Computed values

- transition state of the gas-phase ligand exchange Ti(N(CH3)2)3Cp + Al(CH3)3 → Ti(N(CH3)2)2(CH3)Cp + Al(N(CH3)2)(CH3)2, reaction path with 2S+1 = 1: ωB97X-D3(BJ) incipient Al–N bond distance 1.86 Å, Mayer bond index for the forming Al-N bond 0.77
- first transition state in the aqueous cleavage of the Al-N bond of AlF2(H2O)-NHAl(OH)2(H2O) (a cluster model of AlN) by H2O2 (keeping its O-O bond), 3 further explicit waters, etchant at 1 mol/L, a path on which the metal first binds the new group; at this point: Al-O forms: B3LYP-D4/C-PCM Al–N distance to the leaving group 1.907 Å, magnitude of the unstable-mode frequency 90 1/cm, Al···O distance for the bond being formed 2.597 Å, forming bond–leaving group bond angle 79 degrees
- product complex of the gas-phase ligand exchange Zr(N(CH3)2)4 + AlCl3 → Zr(N(CH3)2)3Cl + Al(N(CH3)2)Cl2, singlet state: ωB97X-D3(BJ) Al–N distance (bond formed in the reaction) 1.89 Å, Mayer bond order of the Al–N bond formed in the reaction 0.74
- product complex of the gas-phase ligand exchange Nb(N(CH3)2)5 + AlH(CH3)2 → NbH(N(CH3)2)4 + Al(N(CH3)2)(CH3)2, singlet state: ωB97X-D3(BJ) Al–N distance (bond formed in the reaction) 1.91 Å, Mayer bond order of the Al–N bond formed in the reaction 0.63
- an intermediate of the gas-phase ligand exchange Ru(Me-amd)2(CO)2 + AlCl3 → Ru(Me-amd)Cl(CO)2 + Al(Me-amd)Cl2, singlet, with both the old and the new bonds; Me-amd: N,N'-dimethylacetamidinate: ωB97X-D3(BJ) Al–N distance (bond formed in the reaction) 1.87 Å, Mayer bond order of the Al–N bond formed in the reaction 0.84